According to r2SCAN, monoclinic Ta4ZrNbC2N4 [Cm, #8] has a calculated band gap of 0.00 eV.

According to r2SCAN, orthorhombic Zr2AgIn intermetallic [Cmmm, #65] has a volume of 20.9 Å³ per atom.

At the r2SCAN level, RbSrCO3F [P-6m2] shows a static dielectric constant of 6.9.

At the r2SCAN level, Ca2BiSbO6 [R-3] (remark: doubtful) shows a hole mass (harmonic mean over directions) of 1.733 m_e.

According to rVV10, ZrSn2S2Se4 [P3m1] has a volume of 25.7 Å³ per atom.

According to r2SCAN, SrMgAsCl [R3m] has a formation energy of -1.61 eV per atom.

According to PBEsol, tetragonal beryllium zinc cadmium selenide BeZn2CdSe4 [P-42m, #111] has a hole mass (harmonic mean over directions) of 0.262 m_e, a shear modulus (Hill average) of 27.55 GPa, a Young's modulus (Hill average) of 72.33 GPa, an elastic constant C11 of 89.67 GPa and an elastic constant C12 of 53.10 GPa.

At the LDA level, tetragonal NaCu2PSe4 [I-42m, #121] shows an electron effective mass of 0.13 electron masses.

According to PBEsol, monoclinic palladium selenate [C2/c, #15] (uniaxial strain ∥ [100]: +3.6%) has a mean transverse strain of -2.136 %.

At the r2SCANh level, chalcopyrite beryllium silicon nitride shows a calculated band gap of 4.93 eV.

According to r2SCAN, monoclinic copper indium antimonide CuIn4Sb [C2/m, #12] has a density of states within about 0.2 eV of the Fermi level of 0.402 states/eV per atom.

According to r2SCAN, tetragonal silver cadmium selenide Ag2CdSe4 [I41/a, #88] (remark: doubtful: the cell's symmetry or starting geometry may have kept it from a lower structure) has a lattice constant a of 7.099 Å, a lattice constant c of 12.86 Å, a density of 6.602 g/cm³, a mean distance to the nearest neighbour of 2.553 Å, a shortest distance from Ag to its first shell of neighbours of 2.507 Å and a longest distance from Ag to its first shell of neighbours of 2.538 Å.